Relaxed structures from a DFT study of interstitial Al at the C core of the basal 90° Shockley partial in SiC (P63mc)

They can include metastable forms and reference structures, such as a clean host or a free molecule. Learned potentials proposed many of the starting structures, and made any amorphous part.

The defect in the dipole's cell (AlC448Si448, charge -1), relaxed in r2SCAN:
897
Lattice="19.5527 -20.1928 -1.5565 17.7566 20.1928 1.5522 0 0 12.3107" pbc="T T T"
Si 8.963 -2.361 -0.125
C 17.562 -17.967 -0.02
Si 19.355 -17.346 -0.017
C 19.445 -15.451 -0.016
Si 15.934 -14.794 -0.016
Si 21.236 -14.829 -0.015
C 15.967 -12.903 -0.015
C 21.28 -12.924 -0.015
Si 14.205 -12.27 -0.014
Si 19.51 -12.291 -0.015
Si 24.851 -12.323 -0.018
C 14.205 -10.398 -0.014
C 19.521 -10.398 -0.014
C 24.866 -10.408 -0.015
Si 12.43 -9.782 -0.013
Si 17.744 -9.766 -0.014
Si 23.085 -9.764 -0.014
Si 28.431 -9.773 -0.016
C 12.416 -7.911 -0.017
C 17.727 -7.875 -0.014
C 23.079 -7.852 -0.012
C 28.439 -7.842 -0.01
Si 8.879 -7.326 -0.018
Si 14.175 -7.278 -0.014
Si 19.496 -7.245 -0.014
Si 24.86 -7.206 -0.011
Si 30.23 -7.215 -0.019
C 8.882 -5.473 -0.031
C 14.141 -5.404 -0.013
C 19.449 -5.355 -0.014
C 24.834 -5.293 -0.006
C 30.254 -5.296 -0.023
Si 10.645 -4.872 -0.007
Si 5.397 -4.796 -0.015
Si 15.886 -4.749 -0.012
Si 21.213 -4.711 -0.014
Si 32.072 -4.695 -0.015
Si 26.621 -4.625 0.028
C 10.654 -3.047 0.006
C 5.461 -2.929 -0.014
C 15.798 -2.858 -0.01
C 21.109 -2.815 -0.019
C 32.148 -2.789 -0.021
Si 14.009 -2.253 -0.008
Si 3.752 -2.231 -0.006
Si 19.294 -2.2 -0.017
Si 24.653 -2.119 0.008
Si 30.365 -2.111 -0.033
C 13.829 -0.365 -0.004
C 3.889 -0.338 -0.01
C 19.105 -0.314 -0.022
C 35.966 -0.307 -0.018
Si 12.01 0.22 0.04
C 26.568 -2.689 0.088
Si 5.738 0.242 0.068
Si 27.173 0.54 0.366
Si 9.382 0.171 1.395
Si 25.088 0.537 1.4
C 20.209 -17.984 1.525
Si 22.023 -17.372 1.527
C 22.109 -15.471 1.525
C 16.799 -15.432 1.522
Si 23.913 -14.863 1.523
Si 18.578 -14.81 1.522
C 13.324 -12.877 1.526
C 18.62 -12.913 1.523
C 23.949 -12.947 1.523
Si 16.855 -12.281 1.523
Si 22.176 -12.302 1.523
C 11.549 -10.401 1.528
C 16.861 -10.398 1.524
C 22.191 -10.4 1.525
C 27.539 -10.421 1.523
Si 9.772 -9.792 1.528
Si 15.086 -9.774 1.525
Si 20.41 -9.766 1.525
Si 25.76 -9.765 1.524
C 9.766 -7.928 1.521
C 15.069 -7.893 1.523
C 20.396 -7.866 1.526
C 25.762 -7.841 1.528
Si 11.534 -7.317 1.529
Si 16.831 -7.259 1.525
Si 22.172 -7.232 1.526
Si 27.548 -7.197 1.533
C 11.522 -5.464 1.533
C 6.261 -5.434 1.52
C 16.789 -5.376 1.524
C 22.128 -5.336 1.527
C 27.556 -5.276 1.544
Si 8.03 -4.807 1.496
Si 13.256 -4.787 1.529
Si 18.543 -4.731 1.525
Si 23.899 -4.681 1.53
Si 29.38 -4.662 1.53
C 2.849 -2.873 1.527
C 8.084 -2.928 1.456
C 13.205 -2.901 1.536
C 18.447 -2.839 1.522
C 23.789 -2.786 1.531
C 29.448 -2.764 1.529
Si 6.349 -2.254 1.509
Si 11.43 -2.312 1.534
Si 16.653 -2.221 1.522
Si 21.956 -2.178 1.527
Si 33.1 -2.177 1.522
C 6.433 -0.458 1.536
C 1.267 -0.32 1.531
C 16.489 -0.333 1.514
C 21.716 -0.295 1.524
C 33.335 -0.283 1.495
Si 3.065 0.294 1.524
Si 14.698 0.284 1.508
Si 19.922 0.327 1.53
Si 35.134 0.334 1.516
Si 29.916 0.395 1.521
C 8.963 2.069 1.462
C 3.323 2.19 1.538
C 14.422 2.178 1.528
C 19.742 2.22 1.535
C 24.915 2.389 1.548
Si 10.761 2.73 1.515
Si 5.163 2.787 1.533
Si 16.184 2.825 1.532
Si 21.482 2.867 1.535
Si 31.85 2.896 1.539
C 10.692 4.642 1.533
C 5.237 4.692 1.538
C 16.085 4.715 1.536
C 21.406 4.752 1.542
C 31.916 4.782 1.539
Si 7.051 5.282 1.523
Si 12.474 5.305 1.535
Si 17.852 5.358 1.538
Si 23.154 5.409 1.549
Si 28.427 5.466 1.546
C 7.076 7.213 1.534
C 12.445 7.217 1.539
C 17.805 7.252 1.54
C 23.123 7.288 1.547
C 28.427 7.33 1.542
Si 10.653 7.841 1.537
Si 16.018 7.868 1.539
Si 21.346 7.893 1.544
Si 26.653 7.926 1.549
C 10.656 9.761 1.541
C 16.006 9.761 1.541
C 21.33 9.769 1.543
C 26.645 9.786 1.543
Si 14.228 10.396 1.541
Si 19.558 10.398 1.542
Si 24.869 10.396 1.543
C 14.245 12.302 1.544
C 19.567 12.286 1.543
C 24.866 12.261 1.54
Si 16.033 12.926 1.543
Si 21.344 12.905 1.542
C 16.08 14.818 1.545
C 21.377 14.78 1.542
Si 17.875 15.447 1.544
C 17.972 17.341 1.545
Si 16.229 17.991 1.544
Si 27.66 -2.096 1.604
C 11.258 -0.427 1.566
C 30.077 2.29 1.555
Si 26.664 2.997 1.598
C 26.667 4.852 1.571
C 28.15 -0.241 1.736
C 8.886 -5.454 3.043
C 5.456 -2.936 3.048
Si 8.898 -2.32 3.029
Si 24.692 -2.123 3.041
C 8.887 -0.485 3.049
C 13.943 -0.37 3.042
C 30.806 -0.251 3.011
C 24.425 -0.238 2.997
Si 5.646 0.219 2.988
Si 12.164 0.197 3.041
Si 22.571 0.359 3.044
Si 32.547 0.36 3.047
Si 7.946 2.664 2.998
C 7.956 4.608 3.047
C 17.557 -17.965 3.059
Si 19.351 -17.344 3.061
C 19.442 -15.449 3.061
Si 15.944 -14.78 3.062
Si 21.234 -14.828 3.061
C 15.974 -12.895 3.063
C 21.278 -12.924 3.061
Si 14.207 -12.272 3.066
Si 19.509 -12.29 3.062
Si 24.853 -12.324 3.058
C 14.207 -10.4 3.066
C 19.521 -10.398 3.064
C 24.867 -10.409 3.063
Si 12.433 -9.784 3.067
Si 17.743 -9.768 3.064
Si 23.085 -9.764 3.063
Si 28.431 -9.772 3.064
C 12.422 -7.917 3.066
C 17.725 -7.876 3.065
C 23.079 -7.852 3.065
C 28.44 -7.841 3.072
Si 8.883 -7.314 3.055
Si 14.181 -7.283 3.063
Si 19.495 -7.246 3.065
Si 24.86 -7.207 3.066
Si 30.231 -7.214 3.073
C 14.154 -5.412 3.061
C 19.447 -5.357 3.066
C 24.836 -5.296 3.066
C 30.256 -5.297 3.081
Si 5.395 -4.8 3.056
Si 10.643 -4.829 3.062
Si 15.897 -4.754 3.065
Si 21.211 -4.713 3.066
Si 32.079 -4.703 3.071
Si 26.623 -4.627 3.073
C 10.64 -2.968 3.074
C 15.828 -2.865 3.065
C 21.101 -2.82 3.065
C 32.168 -2.808 3.074
C 26.575 -2.693 3.076
Si 14.052 -2.262 3.066
Si 3.745 -2.241 3.06
Si 19.289 -2.204 3.067
Si 30.403 -2.115 3.066
C 3.848 -0.347 3.068
C 19.084 -0.319 3.064
C 35.963 -0.305 3.069
Si 0.463 0.316 3.083
Si 17.292 0.307 3.07
C 6.05 2.117 3.063
C 11.719 2.106 3.073
C 17.092 2.201 3.073
C 22.365 2.247 3.077
C 32.699 2.255 3.072
C 27.524 2.38 3.144
Si 13.502 2.785 3.077
Si 18.843 2.843 3.073
Si 24.078 2.933 3.098
Si 34.474 2.87 3.07
Si 29.273 3.003 3.089
C 13.397 4.681 3.075
C 18.753 4.731 3.077
C 24.036 4.805 3.099
C 29.298 4.856 3.08
Si 9.754 5.264 3.059
Si 15.175 5.336 3.077
Si 20.51 5.377 3.08
Si 31.067 5.441 3.078
Si 25.786 5.453 3.105
C 9.757 7.194 3.075
C 15.129 7.237 3.079
C 20.469 7.265 3.081
C 25.773 7.319 3.091
Si 7.975 7.848 3.073
Si 13.337 7.855 3.077
Si 18.688 7.88 3.08
Si 23.997 7.913 3.086
Si 29.31 7.929 3.082
C 13.331 9.761 3.081
C 18.672 9.765 3.08
C 23.985 9.779 3.082
Si 11.551 10.409 3.08
Si 16.898 10.398 3.08
Si 22.214 10.401 3.081
C 11.564 12.334 3.083
C 16.912 12.294 3.082
C 22.219 12.281 3.081
Si 13.36 12.945 3.081
Si 18.693 12.918 3.081
Si 23.995 12.892 3.077
C 13.4 14.845 3.082
C 18.737 14.805 3.082
Si 20.522 15.431 3.079
Si 15.209 15.462 3.083
C 15.306 17.361 3.083
Si 18.876 17.977 3.083
Si 27.872 0.567 3.438
C 8.024 -2.984 4.546
Si 7.88 0.093 4.473
Al 10.023 0.211 4.488
Si 29.96 0.543 4.467
C 20.209 -17.98 4.599
Si 22.02 -17.365 4.601
C 22.108 -15.467 4.598
C 16.796 -15.433 4.6
Si 23.912 -14.86 4.594
Si 18.576 -14.81 4.601
C 13.321 -12.884 4.605
C 18.619 -12.913 4.602
C 23.949 -12.946 4.596
Si 16.854 -12.28 4.603
Si 22.176 -12.301 4.599
C 11.55 -10.401 4.605
C 16.86 -10.397 4.605
C 22.191 -10.399 4.602
C 27.538 -10.421 4.6
Si 9.774 -9.792 4.602
Si 15.086 -9.771 4.605
Si 20.41 -9.765 4.603
Si 25.76 -9.763 4.602
C 9.769 -7.928 4.592
C 15.068 -7.89 4.606
C 20.398 -7.864 4.604
C 25.761 -7.838 4.605
Si 11.533 -7.306 4.601
Si 16.831 -7.258 4.606
Si 22.174 -7.229 4.604
Si 27.543 -7.188 4.611
C 6.246 -5.448 4.599
C 11.524 -5.444 4.601
C 16.788 -5.375 4.608
C 22.134 -5.33 4.605
C 27.533 -5.252 4.623
Si 8.013 -4.841 4.578
Si 13.278 -4.802 4.605
Si 18.542 -4.731 4.607
Si 23.91 -4.674 4.603
Si 29.335 -4.612 4.606
C 2.862 -2.868 4.615
C 13.256 -2.939 4.609
C 18.443 -2.839 4.609
C 23.822 -2.77 4.595
C 29.331 -2.636 4.601
Si 6.296 -2.34 4.592
Si 11.504 -2.346 4.604
Si 16.648 -2.224 4.614
Si 21.967 -2.176 4.598
Si 33.111 -2.178 4.604
C 6.232 -0.46 4.621
C 11.665 -0.523 4.627
C 1.306 -0.321 4.633
C 16.473 -0.336 4.62
C 21.716 -0.295 4.575
C 33.336 -0.284 4.602
Si 3.126 0.288 4.647
Si 14.676 0.276 4.63
Si 19.918 0.326 4.596
Si 35.132 0.335 4.61
Si 25.127 0.387 4.597
C 8.815 2.031 4.563
C 3.346 2.181 4.627
C 14.427 2.172 4.618
C 19.736 2.219 4.611
C 24.963 2.286 4.629
C 30.135 2.393 4.617
Si 10.775 2.742 4.605
Si 5.189 2.759 4.62
Si 16.187 2.821 4.616
Si 21.474 2.867 4.613
Si 31.884 2.939 4.612
C 10.671 4.632 4.609
C 5.248 4.673 4.618
C 16.087 4.712 4.616
C 21.403 4.753 4.618
C 26.665 4.839 4.647
C 31.936 4.812 4.615
Si 7.059 5.271 4.598
Si 12.477 5.299 4.614
Si 17.853 5.356 4.617
Si 23.147 5.422 4.625
Si 28.426 5.455 4.629
C 7.078 7.206 4.608
C 12.442 7.212 4.616
C 17.805 7.251 4.618
C 23.119 7.296 4.624
C 28.427 7.323 4.623
Si 10.652 7.843 4.614
Si 16.019 7.869 4.618
Si 21.344 7.896 4.62
Si 26.653 7.926 4.627
C 10.657 9.762 4.618
C 16.007 9.762 4.619
C 21.328 9.772 4.619
C 26.645 9.786 4.62
Si 14.229 10.399 4.619
Si 19.557 10.399 4.619
Si 24.87 10.4 4.619
C 14.245 12.306 4.62
C 19.566 12.287 4.62
C 24.869 12.269 4.616
Si 16.034 12.927 4.62
Si 21.342 12.905 4.619
C 16.081 14.82 4.621
C 21.375 14.781 4.618
Si 17.877 15.449 4.622
C 17.976 17.345 4.626
Si 16.229 17.991 4.624
Si 27.383 -2.068 4.67
Si 26.671 2.978 4.672
C 26.899 -0.235 4.796
C 8.855 -0.499 5.896
C 17.559 -17.965 6.133
Si 19.351 -17.342 6.136
C 19.443 -15.448 6.138
Si 15.934 -14.793 6.139
Si 21.234 -14.825 6.137
C 15.967 -12.902 6.141
C 21.279 -12.922 6.138
Si 14.204 -12.269 6.142
Si 19.509 -12.289 6.14
Si 24.85 -12.319 6.135
C 14.205 -10.397 6.143
C 19.521 -10.397 6.141
C 24.865 -10.406 6.139
Si 12.429 -9.78 6.145
Si 17.744 -9.766 6.143
Si 23.084 -9.762 6.141
Si 28.431 -9.772 6.14
C 12.416 -7.908 6.144
C 17.727 -7.874 6.145
C 23.079 -7.851 6.143
C 28.439 -7.841 6.145
Si 8.885 -7.33 6.128
Si 14.177 -7.279 6.148
Si 19.496 -7.244 6.144
Si 24.86 -7.206 6.145
Si 30.23 -7.214 6.137
C 8.888 -5.48 6.111
C 19.449 -5.355 6.146
C 24.833 -5.293 6.149
C 30.254 -5.296 6.132
Si 5.393 -4.815 6.145
Si 10.635 -4.826 6.132
Si 15.891 -4.751 6.15
Si 21.213 -4.711 6.144
Si 32.072 -4.695 6.14
C 10.622 -2.963 6.123
C 21.107 -2.815 6.141
C 32.148 -2.789 6.133
Si 8.875 -2.337 6.059
Si 19.291 -2.201 6.147
Si 30.364 -2.111 6.122
C 24.246 -0.264 6.1
C 35.975 -0.307 6.142
C 30.624 -0.217 6.074
Si 22.506 0.35 6.125
Si 32.476 0.371 6.118
C 11.717 2.119 6.15
C 22.356 2.246 6.147
C 32.685 2.257 6.149
Si 7.96 2.697 6.141
C 7.957 4.627 6.139
Si 7.975 7.849 6.149
C 14.146 -5.407 6.154
Si 26.62 -4.625 6.183
C 5.455 -2.936 6.155
C 15.812 -2.861 6.157
C 26.567 -2.689 6.243
Si 14.031 -2.256 6.162
Si 3.751 -2.245 6.168
Si 24.652 -2.119 6.164
C 3.961 -0.352 6.233
C 13.899 -0.365 6.21
C 19.093 -0.315 6.15
Si 12.108 0.217 6.22
Si 0.461 0.319 6.158
Si 17.285 0.308 6.166
C 6.086 2.113 6.181
C 17.09 2.202 6.159
C 27.515 2.358 6.223
Si 13.499 2.788 6.154
Si 18.843 2.841 6.155
Si 24.072 2.938 6.151
Si 34.468 2.869 6.151
Si 29.266 2.952 6.172
C 13.397 4.684 6.154
C 18.753 4.729 6.156
C 24.034 4.807 6.156
C 29.292 4.825 6.166
Si 9.757 5.272 6.156
Si 15.174 5.336 6.155
Si 20.51 5.376 6.158
Si 31.061 5.43 6.156
Si 25.786 5.451 6.179
C 9.759 7.199 6.152
C 15.129 7.237 6.155
C 20.469 7.264 6.159
C 25.772 7.318 6.167
Si 13.338 7.855 6.156
Si 18.688 7.879 6.158
Si 23.997 7.913 6.163
Si 29.31 7.93 6.159
C 13.333 9.759 6.156
C 18.672 9.765 6.158
C 23.985 9.779 6.158
Si 11.553 10.405 6.158
Si 16.897 10.397 6.158
Si 22.212 10.398 6.158
C 11.569 12.323 6.161
C 16.912 12.294 6.159
C 22.214 12.275 6.158
Si 13.363 12.942 6.161
Si 18.694 12.918 6.159
Si 23.988 12.882 6.155
C 13.406 14.841 6.164
C 18.739 14.806 6.16
Si 20.526 15.432 6.16
Si 15.212 15.461 6.162
C 15.313 17.359 6.164
Si 18.885 17.977 6.168
Si 5.824 0.213 6.295
Si 27.172 0.541 6.521
Si 9.298 0.215 7.482
Si 8.016 -4.879 7.643
C 8.04 -3.051 7.588
C 33.331 -0.283 7.647
Si 25.088 0.538 7.554
C 8.965 2.111 7.636
C 20.202 -17.979 7.675
Si 22.014 -17.359 7.679
C 22.106 -15.462 7.676
C 16.798 -15.431 7.677
Si 23.91 -14.855 7.673
Si 18.577 -14.808 7.676
C 13.324 -12.878 7.681
C 18.619 -12.912 7.678
C 23.949 -12.942 7.674
Si 16.854 -12.28 7.679
Si 22.175 -12.299 7.677
C 11.549 -10.402 7.683
C 16.86 -10.397 7.68
C 22.191 -10.398 7.68
C 27.538 -10.419 7.678
Si 9.773 -9.792 7.682
Si 15.085 -9.772 7.683
Si 20.41 -9.765 7.681
Si 25.76 -9.764 7.679
C 9.764 -7.928 7.675
C 15.069 -7.891 7.684
C 20.396 -7.866 7.682
C 25.762 -7.84 7.683
Si 11.526 -7.3 7.68
Si 16.83 -7.257 7.684
Si 22.172 -7.231 7.682
Si 27.547 -7.197 7.688
C 6.242 -5.462 7.681
C 11.502 -5.433 7.68
C 16.786 -5.373 7.688
C 22.128 -5.336 7.684
C 27.556 -5.276 7.699
Si 13.242 -4.774 7.683
Si 18.54 -4.729 7.686
Si 23.899 -4.681 7.686
Si 29.38 -4.662 7.685
C 2.853 -2.878 7.697
C 13.166 -2.884 7.688
C 18.438 -2.836 7.688
C 23.789 -2.786 7.688
C 29.448 -2.764 7.684
Si 6.345 -2.369 7.707
Si 11.379 -2.284 7.677
Si 16.639 -2.218 7.697
Si 21.957 -2.177 7.685
Si 33.098 -2.177 7.676
C 11.141 -0.4 7.71
C 1.288 -0.32 7.7
C 16.451 -0.331 7.72
C 21.717 -0.294 7.682
Si 3.089 0.298 7.722
Si 19.922 0.328 7.692
Si 35.128 0.335 7.668
Si 29.915 0.395 7.675
C 3.327 2.192 7.699
C 14.409 2.177 7.708
C 19.742 2.221 7.692
C 30.076 2.29 7.71
C 24.916 2.389 7.703
Si 10.756 2.746 7.689
Si 5.166 2.783 7.699
Si 16.176 2.822 7.699
Si 21.482 2.868 7.691
Si 31.85 2.896 7.694
C 5.24 4.688 7.688
C 10.694 4.653 7.689
C 16.081 4.712 7.695
C 21.406 4.752 7.697
C 31.916 4.783 7.695
C 26.667 4.852 7.726
Si 7.05 5.294 7.675
Si 12.475 5.309 7.694
Si 17.849 5.356 7.695
Si 23.154 5.41 7.704
Si 28.427 5.465 7.701
C 7.075 7.219 7.685
C 12.446 7.22 7.694
C 17.804 7.251 7.696
C 23.123 7.288 7.701
C 28.427 7.33 7.697
Si 10.655 7.843 7.694
Si 16.017 7.867 7.696
Si 21.346 7.892 7.698
Si 26.653 7.927 7.703
C 10.657 9.762 7.696
C 16.006 9.761 7.697
C 21.329 9.768 7.696
C 26.645 9.787 7.696
Si 14.228 10.397 7.698
Si 19.557 10.397 7.697
Si 24.869 10.397 7.696
C 14.245 12.302 7.7
C 19.565 12.285 7.698
C 24.867 12.263 7.693
Si 16.034 12.926 7.699
Si 21.341 12.9 7.697
C 16.082 14.818 7.7
C 21.373 14.778 7.699
Si 17.877 15.446 7.701
C 17.977 17.341 7.705
Si 16.233 17.991 7.701
Si 27.66 -2.096 7.759
Si 14.636 0.283 7.752
Si 26.665 2.997 7.753
C 6.683 -0.538 7.938
C 28.149 -0.241 7.891
C 8.235 -0.531 8.761
Si 8.779 -2.353 9.116
C 17.555 -17.965 9.213
Si 19.348 -17.341 9.215
C 19.442 -15.447 9.216
Si 15.945 -14.78 9.218
Si 21.233 -14.824 9.216
C 15.974 -12.895 9.219
C 21.278 -12.921 9.216
Si 14.206 -12.271 9.221
Si 19.508 -12.29 9.218
Si 24.852 -12.321 9.214
C 14.205 -10.399 9.221
C 19.52 -10.398 9.22
C 24.866 -10.407 9.218
Si 12.43 -9.781 9.219
Si 17.743 -9.767 9.22
Si 23.085 -9.763 9.219
Si 28.43 -9.772 9.22
C 12.416 -7.911 9.215
C 17.726 -7.876 9.222
C 23.08 -7.852 9.22
C 28.439 -7.841 9.228
Si 8.881 -7.329 9.215
Si 14.174 -7.275 9.218
Si 19.495 -7.245 9.221
Si 24.861 -7.208 9.221
Si 30.23 -7.215 9.229
C 8.874 -5.475 9.201
C 14.136 -5.399 9.218
C 19.447 -5.356 9.223
C 24.837 -5.296 9.222
C 30.255 -5.297 9.236
Si 5.394 -4.818 9.231
Si 10.611 -4.814 9.212
Si 15.88 -4.744 9.223
Si 21.211 -4.712 9.222
Si 32.078 -4.703 9.226
Si 26.624 -4.627 9.228
C 5.461 -2.947 9.243
C 10.562 -2.923 9.216
C 15.782 -2.851 9.227
C 21.101 -2.819 9.222
C 32.167 -2.808 9.229
C 26.577 -2.694 9.231
Si 3.752 -2.251 9.235
Si 13.983 -2.245 9.233
Si 19.288 -2.201 9.225
Si 24.695 -2.123 9.196
Si 30.402 -2.115 9.221
C 3.913 -0.352 9.249
C 19.085 -0.315 9.225
C 30.804 -0.252 9.166
C 35.95 -0.305 9.217
C 24.429 -0.238 9.151
Si 0.444 0.32 9.23
Si 17.291 0.312 9.238
Si 22.577 0.361 9.198
Si 32.544 0.36 9.201
C 6.044 2.129 9.223
C 11.672 2.118 9.249
C 17.094 2.205 9.233
C 22.367 2.248 9.231
C 32.698 2.255 9.226
Si 7.926 2.712 9.167
Si 13.465 2.777 9.244
Si 18.844 2.846 9.229
Si 34.472 2.871 9.224
Si 29.274 3.003 9.245
C 7.947 4.637 9.199
C 13.384 4.677 9.234
C 18.753 4.732 9.233
C 29.298 4.855 9.235
Si 9.755 5.266 9.226
Si 15.164 5.332 9.235
Si 20.51 5.377 9.235
Si 31.068 5.441 9.234
C 9.757 7.198 9.231
C 15.126 7.235 9.235
C 20.469 7.265 9.236
C 25.773 7.319 9.246
Si 7.975 7.85 9.229
Si 13.334 7.853 9.236
Si 18.688 7.879 9.235
Si 23.998 7.912 9.24
Si 29.31 7.928 9.237
C 13.33 9.76 9.237
C 18.672 9.764 9.236
C 23.985 9.777 9.236
Si 11.551 10.409 9.236
Si 16.897 10.396 9.236
Si 22.211 10.394 9.236
C 11.563 12.334 9.238
C 16.911 12.293 9.237
C 22.211 12.27 9.235
Si 13.36 12.944 9.237
Si 18.693 12.916 9.237
Si 23.985 12.871 9.234
C 13.4 14.844 9.237
C 18.737 14.802 9.239
Si 20.522 15.424 9.241
Si 15.208 15.462 9.238
C 15.304 17.36 9.237
Si 18.879 17.975 9.246
C 13.72 -0.364 9.281
Si 5.716 0.231 9.306
Si 11.818 0.217 9.322
C 27.525 2.38 9.3
Si 24.08 2.934 9.253
C 24.037 4.806 9.254
Si 25.787 5.453 9.26
Si 27.872 0.567 9.594
Si 8.271 0.197 10.551
Si 29.96 0.543 10.623
Si 11.527 -7.309 10.75
C 11.507 -5.447 10.743
Si 8.01 -4.851 10.738
C 8.037 -2.995 10.708
C 23.824 -2.77 10.75
C 21.725 -0.294 10.727
Si 19.931 0.329 10.746
C 8.776 2.068 10.698
C 20.205 -17.98 10.751
Si 22.016 -17.362 10.753
C 22.107 -15.464 10.753
C 16.797 -15.434 10.756
Si 23.91 -14.855 10.752
Si 18.577 -14.811 10.757
C 13.321 -12.884 10.76
C 18.619 -12.913 10.758
C 23.949 -12.943 10.753
Si 16.854 -12.28 10.759
Si 22.175 -12.3 10.756
C 11.549 -10.401 10.759
C 16.86 -10.397 10.759
C 22.191 -10.399 10.758
C 27.538 -10.422 10.756
Si 9.772 -9.794 10.761
Si 15.085 -9.77 10.758
Si 20.411 -9.765 10.758
Si 25.76 -9.765 10.758
C 9.764 -7.93 10.754
C 15.066 -7.888 10.757
C 20.399 -7.864 10.759
C 25.761 -7.839 10.761
Si 16.829 -7.256 10.759
Si 22.175 -7.229 10.759
Si 27.543 -7.188 10.767
C 6.248 -5.46 10.761
C 16.782 -5.372 10.759
C 22.136 -5.331 10.76
C 27.534 -5.252 10.778
Si 13.248 -4.789 10.759
Si 18.537 -4.729 10.76
Si 23.911 -4.674 10.759
Si 29.335 -4.612 10.761
C 2.851 -2.873 10.768
C 13.181 -2.91 10.764
C 18.432 -2.836 10.76
C 29.331 -2.637 10.757
Si 11.401 -2.355 10.789
Si 6.34 -2.293 10.783
Si 16.631 -2.217 10.762
Si 21.971 -2.175 10.752
Si 33.109 -2.178 10.759
Si 27.383 -2.068 10.826
C 6.499 -0.4 10.848
C 1.277 -0.319 10.763
C 16.443 -0.33 10.763
C 33.332 -0.284 10.756
Si 3.08 0.299 10.779
Si 14.624 0.284 10.774
Si 35.126 0.336 10.763
Si 25.129 0.387 10.752
C 3.327 2.193 10.769
C 14.418 2.179 10.77
C 19.741 2.221 10.765
C 24.964 2.286 10.785
C 30.135 2.393 10.773
Si 10.677 2.666 10.766
Si 5.17 2.786 10.775
Si 16.18 2.824 10.769
Si 21.478 2.869 10.767
Si 31.884 2.939 10.768
Si 26.671 2.978 10.828
C 10.653 4.607 10.769
C 5.24 4.692 10.766
C 16.084 4.713 10.771
C 21.404 4.754 10.773
C 26.665 4.839 10.802
C 31.936 4.811 10.77
Si 7.054 5.28 10.757
Si 12.453 5.285 10.771
Si 17.85 5.357 10.772
Si 23.149 5.423 10.78
Si 28.427 5.454 10.784
C 7.077 7.212 10.766
C 12.436 7.207 10.772
C 17.805 7.251 10.774
C 23.12 7.296 10.779
C 28.427 7.322 10.778
Si 10.65 7.842 10.771
Si 16.017 7.867 10.773
Si 21.344 7.895 10.776
Si 26.654 7.925 10.782
C 10.656 9.762 10.774
C 16.006 9.761 10.774
C 21.328 9.769 10.775
C 26.645 9.785 10.775
Si 14.228 10.398 10.774
Si 19.556 10.397 10.775
Si 24.869 10.393 10.775
C 14.244 12.305 10.776
C 19.564 12.284 10.776
C 24.865 12.259 10.772
Si 16.033 12.926 10.776
Si 21.34 12.898 10.776
C 16.079 14.819 10.777
C 21.373 14.774 10.778
Si 17.875 15.446 10.778
C 17.97 17.342 10.779
Si 16.224 17.991 10.777
C 11.008 -0.527 10.983
C 26.9 -0.235 10.953
C 9.445 -0.554 11.758
C 30.625 -0.217 12.23
C 24.248 -0.264 12.256
Si 0.448 0.319 12.303
Si 17.302 0.311 12.291
Si 22.509 0.35 12.28
Si 32.477 0.371 12.275
C 6.042 2.146 12.317
C 11.705 2.116 12.294
C 17.096 2.204 12.304
C 22.357 2.247 12.303
C 32.686 2.257 12.306
Si 7.921 2.681 12.279
Si 13.48 2.788 12.3
Si 18.846 2.844 12.306
Si 24.073 2.938 12.307
Si 34.469 2.867 12.307
Si 29.266 2.952 12.328
C 7.949 4.622 12.298
C 13.391 4.683 12.307
C 18.755 4.731 12.31
C 24.034 4.807 12.312
C 29.292 4.825 12.322
Si 9.752 5.261 12.304
Si 15.168 5.335 12.308
Si 20.512 5.377 12.313
Si 31.061 5.43 12.312
Si 25.787 5.45 12.334
C 9.757 7.195 12.309
C 15.128 7.237 12.311
C 20.469 7.265 12.315
C 25.773 7.317 12.323
Si 7.975 7.848 12.307
Si 13.335 7.851 12.309
Si 18.688 7.88 12.313
Si 23.997 7.911 12.319
Si 29.31 7.93 12.314
C 13.332 9.757 12.312
C 18.672 9.765 12.314
C 23.985 9.776 12.315
Si 11.553 10.404 12.313
Si 16.897 10.397 12.313
Si 22.212 10.396 12.314
C 11.569 12.323 12.316
C 16.911 12.294 12.315
C 22.214 12.272 12.314
Si 13.362 12.942 12.317
Si 18.693 12.917 12.315
Si 23.988 12.875 12.313
C 13.405 14.841 12.319
C 18.736 14.804 12.316
Si 20.522 15.429 12.317
Si 15.211 15.461 12.317
C 15.31 17.358 12.317
Si 18.877 17.977 12.318
C 27.515 2.358 12.379
